amorphous-phase InGaZnO₄, O atom (bonded to 2 In and 1 Ga; 3.79 Å from the defect) at an O vacancy (charge +2; the missing O was bonded to 2 In and 1 Zn; nearest metals In at 2.0 Å, In at 2.1 Å, Zn at 2.8 Å, Zn at 3.5 Å and Ga at 3.6 Å)
functional: r²SCAN
remark: such values missed their lab check; a learned potential made the glass; includes a lasting rearrangement of the glass
¹⁷O C_Q: 4.44 MHz
quadrupole asymmetry parameter η: 0.28

the gas-phase dissociative ionization e⁻ + SiOFBr → SiFBr⁺ + O + 2 e⁻
functional: CCSD(T)//ωB97X-D3(BJ)
remark: not checked against measurements
0 K thermochemical limit for the reaction: 15.27 eV

clean TiN(100) surface, C atom (bonded to H and 2 C, and to Ti of the surface; C-C 1.36 to 1.48 Å, C-surface Ti 2.74 Å; one of 2 alike) of intact adsorbed pyridine, 0.86 nm⁻² coverage
functional: RPBE ΔSCF on r2SCAN+rVV10 geometries
remark: not checked against measurements
core-level C 1s binding-energy shift (relative to C bonded to H and 2 C in gaseous pyridine, 1.39 and 1.39 Å from its heavy neighbours, after adding the adsorbate-free surface's work function): -3.61 eV

otherwise clean Si(001)-2×1, with one C atom just under the site, reaction H* + H* → H2(g) (recombinative desorption) at neighbouring atoms of two dimers in one row (Si-H and Si-H), 2.36 nm² cell
functional: RPBE//r2SCAN+rVV10
remark: not checked against measurements; a bare dimer is flat rather than buckled in some state; a state with two lone dangling bonds may have a lower, spin-polarized form
reaction energy with products at infinite separation: 1.96 eV
reaction energy to the adsorbed products, before desorption: 1.99 eV
energy cost of desorbing the gaseous product from the surface: -0.03 eV

diamond cubic Si in Fd-3m, Se on Si's site next to interstitial O, net spin 1 μB at charge +1 and 0 μB at charge 0
functional: HSE06
remark: such barriers missed their lab check, and real ones can be far lower
non-radiative electron-capture barrier by Marcus theory, starting from charge state +1: 0.30 eV

elementary step CCCHCHCCC* + * → CCHCHCC* + C2* on Ru(0001)
functional: harmonic transition-state theory on r2SCAN+rVV10//rev-vdW-DF2
remark: the same calculation in rev-vdW-DF2 missed its lab check on barriers; the barrier may be too low, as DFT didn't follow the whole path
log10 k_fwd (s⁻¹) at 200 °C: 0.4
log10 k_fwd (s⁻¹) at 300 °C: 2.6
log10 k_fwd (s⁻¹) at 400 °C: 4.1
log10 of the backward rate constant in site⁻¹ s⁻¹ at 300 °C and unit coverages: 0.8

an O vacancy near the interface of amorphous HfO2 on amorphous InGaZn4O7, 5.5 Å into the amorphous InGaZn4O7 from interface 1, at a site bonded to 1 In + 3 Zn
functional: HSE06
remark: one site in one model; a nearby site is lower; a lower state of another sort isn't counted; not converged with the cell's size; a lower structure may be missing; this method missed its lab check
spacing of the (q/q−1) and (q+1/q) charge transition levels, U_eff = ε(q/q−1) − ε(q+1/q), at q = +1: -0.62 eV

a free-standing (-111) film of 5 cation layers cut from monoclinic (P21/c) Hf0.5Zr0.5O2, Hf and Zr in alternate planes, in-plane lattice relaxed, with areas as cut, bare
functional: one-shot HSE06 on r2SCAN+rVV10 orbitals and geometries
remark: not checked against measurements; the k-mesh can miss a band edge
χ (bulk CBM, two-surface average): 2.50 eV

alpha-quartz SiO2 in P3221, Cd on Si's site, net spin 4 μB at charge +2 and 3 μB at charge +1, in a metastable form at charge +1
functional: r²SCAN
remark: the same atoms are lower as another defect; the spin is unsure; one charge would lose its carrier to a band; such energies were too low in their lab check
classical (Franck-Condon) emission energy for radiative electron capture at charge +2: 6.59 eV

clean Pt(111) surface after uptake of 5.0 I atoms/nm², removal of one surface atom as Pt(g), periodic surface cell, 0.80 nm² in area
functional: RPBE//r2SCAN+rVV10
remark: not checked against measurements; an upper bound
E_rem, lowest value among the sites found, any ligands sourced from the surface: 5.01 eV

baddeleyite-type HfO₂, Fe_Hf, N↑ − N↓ equivalent to 5 μB at q = +1 and 4 μB at q = 0
functional: HSE06
remark: the spin is unsure; the host also self-traps holes; such energies were too low in their lab check
vertical photoionization energy for hole emission from charge state +1: 1.93 eV

Al3 Sc1 in Pm3̄m, off-center P on Sc's site
functional: RPBE
remark: not checked against measurements
formation energy relative to the most stable P site in the extreme Al-rich limit, where a native defect has zero formation energy: 0.00 eV
formation energy relative to the most stable P site in the extreme Sc-rich limit, where a native defect has zero formation energy: 2.92 eV
relative formation energy of P (most stable site = 0) at chemical potentials midway between the two limits: 1.44 eV

addition reaction MoO₂Br₂ + NH₃ → Mo(NH₂O)(OH)Br₂ in the gas phase
functional: CCSD(T)//ωB97X-D3(BJ)
remark: not checked against measurements; part of the path wasn't followed, so the barrier may be higher; its basis overbinds saddles with such heavy atoms, so the barrier is probably too low
ΔHTS (T = 298 K, triplet, step 2/2, rel. to separated reactants): 320.2 kJ mol⁻¹

the gas-phase ion-pair formation e⁻ + Hf(MeCp) → Hf⁺ + MeCp⁻ + e⁻
functional: B2GP-PLYP-D3(BJ)//ωB97X-D3(BJ)
remark: not checked against measurements; spin-contaminated; an atom's spin-orbit lowering may be too small
0 K thermochemical limit for the reaction: 9.11 eV

polar orthorhombic (Pca21) HfO2 with Lu on 6.25% of the cation sites and Ta on 6.25% of the cation sites, stress-free, one quasi-random Hf28Lu2Ta2O64 cell, single domain, axis 1 the long one and 3 along the polarization as counted from fluorite
functional: r2SCAN+rVV10
remark: not checked against measurements
d33: -2.1 pm/V
d31: -2.8 pm/V
d32: -1.8 pm/V
d15: -2.4 pm/V
d24: 6.8 pm/V
d33,f with in-plane substrate clamping, along c: -3.48 pm/V

bridged organosilica glass (SiCOH) with 25% CH₂ and 75% O bridges (simulated as Si₃₂C₁₆O₄₈H₃₂), one H2 molecule, at the diffusion bottleneck of one model cell, within a ring of 8 silicon, 2 carbon and 6 oxygen atoms, centred 1.54 Å from the nearest atom of the undistorted glass, with a closest contact of 2.17 Å between H and H
functional: r2SCAN on r2SCAN+rVV10 geometries
remark: not checked against measurements; the glass is a bond-switching model; the top is approximate, as no saddle converged
activation energy for permeation, from the gas phase to the top of the easiest path through the glass: 0.33 eV
diffusion energy barrier ΔE_diff (top of the easiest pathway through the glass, with the lowest-energy site as zero): 0.37 eV

Ir(111) (clean surface), surface Ir atom (bonded to 9 Ir, and to Mo of the adsorbate; level with the adsorbate-free surface's top heavy atom) beside intact adsorbed MoOCl4, 0.98 nm⁻² coverage
functional: RPBE ΔSCF on r2SCAN+rVV10 geometries
remark: its lab check passed, but had no case like this; partly dissociated, with a bond stretched by over 18%; at best metastable, as a reacted form is lower
Ir 4f7/2 core-electron binding energy (CEBE) from EF on a scale anchored to one measured line: 60.54 eV
Ir 4f7/2 BE shift from the substrate signal: -0.27 eV

the gas-phase dissociative ionization e⁻ + SiH2(NiPr2) → SiH(NiPr2)⁺ + H + 2 e⁻
functional: PBE0-D3(BJ)//ωB97X-D3(BJ)
remark: not checked against measurements
0 K thermochemical limit for the reaction: 9.73 eV

fluorite CaF₂, Bᵢ, chemical potentials referenced to the elemental phases
functional: HSE06
remark: a lower state may be missing; not checked against measurements
defect formation energy ΔHD,q (q = -3, EF = EV): 31.79 eV

SiCl(CH₃)₃(ads) → Si(CH₃)₃(ads) + Cl(ads) on the W(110) surface
functional: r2SCAN+rVV10//rev-vdW-DF2
remark: the same calculation in rev-vdW-DF2 missed its lab check
activation energy from the adsorbed reactant: 0.44 eV
apparent activation barrier, referenced to the gas-phase reactant: -0.35 eV

MoSi2 in I4/mmm, (112) surface, outer planes as cut: Mo/Si/Si/Mo at depths of 0.0/0.6/1.3/2.0 Å, axes: 3.2 × 3.2 × 7.9 Å
functional: RPBE//rev-vdW-DF2
remark: not checked against measurements
electron work function: 3.33 eV
experiment: MoSi2 (I4/mmm): work function = 4.73 eV

β-Si₃N₄(0001) surface with 6.0 OH groups and 6.0 NH groups per nm², etch step (*N)2(*NH)Si(OH) + HF(g) + HF(g) → (*N)2(*NH)SiF + HF(g) + H2O(g) (HF replacing OH, with a second HF as the proton's relay), simulation box with 1.50 nm² in-plane area
functional: r2SCAN+rVV10
remark: the surface is metastable, as it has a lower form
length of the newly formed Si–F bond in the product: 1.60 Å

ilmenite-type CaHfO3, stress-free
functional: LDA
remark: not checked against measurements; the ilmenite-type cell's phonons weren't tested
energy difference ΔE relative to the perovskite structure: 164.9 meV per formula unit

Y-doped wurtzite Al₀.₇₅Sc₀.₂₅N with Y on 12.5% of cation sites, σ = 0, monodomain, single SQS configuration, Al₃₀Sc₁₂Y₆N₄₈
functional: HSE06
remark: the same calculation in r2SCAN+rVV10 missed its lab check
d33: 24.5 pm/V
d31: -9.1 pm/V
d15: -2.7 pm/V
d33,f with in-plane substrate clamping, along c: 12.86 pm/V

Rh(111) (clean surface), Cl atom (bonded to Al, and to Rh of the surface) of intact adsorbed AlMeCl2, 1.01 nm⁻² coverage
functional: PBEsol ΔSCF on r2SCAN+rVV10 geometries
remark: not checked against measurements
core-level Cl 2p3/2 binding-energy shift (relative to Cl bonded to Al in gaseous AlMeCl2, after adding the adsorbate-free surface's work function): -2.06 eV

interstitial H in amorphous In-Ga-Zn oxide (In:Ga:Zn = 5:1:3), 168-atom sample no. 2
functional: DD-PBE0 + transition-state theory with r2SCAN prefactors
remark: a learned potential made the glass; the activation energy is too high, to judge by measurements
log10 of the defect diffusion coefficient in cm²/s for charge state +1 at 100 °C: -22.3
log10 of the defect diffusion coefficient in cm²/s for charge state +1 at 200 °C: -17.5
log10 of the defect diffusion coefficient in cm²/s for charge state +1 at 300 °C: -14.5
log10 of the defect diffusion coefficient in cm²/s for charge state +1 at 400 °C: -12.4

zinc-blende GaAs, N_As–v_Ga complex, charge -2, spin 1/2, about C1 symmetry, nucleus: Ga with 4 As at 2.46 to 2.50 Å, 2.47 Å from the atom with the most spin
functional: PBEsol on HSE06 geometries
remark: the isotropic part lacks core polarization
isotropic hf interaction constant a of ⁶⁹Ga: 37.1 MHz
b(⁶⁹Ga) (axial hf term, A∥ = a + 2b): 8.22 MHz

cubic diamond (C), H_C, q = -1, spin moment 2 μB, H relaxed off-site, defect density 1e20 cm⁻³, without phonon-carrier scattering
functional: HSE06 (partly with r2SCAN force constants) + T-matrix and Boltzmann transport
remark: the same calculation in r2SCAN missed its lab check on dopants that give free carriers; leaves out scattering by the defect's spin or reorientation; from a small supercell, whose images affect the defect strongly
κ_lat at room temperature with the defects modeled as pure mass disorder: 1850 W/mK
lattice thermal conductivity κL at room temperature including only the force-constant perturbation of the defect: 800 W/mK

amorphous In-Ga-Zn-O (In:Ga:Zn = 2:1:2), O atom (bonded to 1 In, 1 Ga and 2 Zn at 1.97 to 2.12 Å), undefected host, quenched structure no. 4
functional: r²SCAN
remark: such values missed their lab check; a learned potential made the glass
¹⁷O C_Q: 2.19 MHz
quadrupole asymmetry parameter η: 0.52

missing silicon atom near the interface of pseudomorphic Si₀.₇₅Ge₀.₂₅ on Si(001), 0.7 Å into the Si from interface 1, at a site bonded to 4 Si
functional: r²SCAN
remark: one site in one model; a nearby site is lower; a lower state of another sort isn't counted; the same calculation in HSE06 missed its lab check
0/-1 CTL relative to the Si₀.₇₅Ge₀.₂₅ VBM: 0.26 eV
-1/-2 CTL relative to the Si₀.₇₅Ge₀.₂₅ VBM: 0.32 eV

one fluorine atom incorporated on the aluminum sublattice of IrAl at 2.2 Å below the Al/Ir-terminated (110) face
functional: rev-vdW-DF2
remark: metastable, as the impurity lies over 1 eV lower away from the site
F height above the topmost atoms of the clean surface: -1.79 Å
off-center displacement of F: 0.45 Å
nearest F–Ir separation: 2.13 Å
partial charge on F from Bader analysis: -0.63 e
greatest distance moved by a host atom: 0.17 Å

monoclinic ZrO₂ (P21/c) alloyed with Ga and Nb at 12.5% and 12.5% of the metal sites, respectively, σ = 0, single SQS configuration, Zr₂₄Ga₄Nb₄O₆₄
functional: PBEsol
mean static relative permittivity at constant strain: 22.6
smallest eigenvalue of the static εr tensor at zero strain change: 18.6
intermediate principal value of the clamped static dielectric tensor: 23.4
ε_max^S (static, largest principal value): 25.8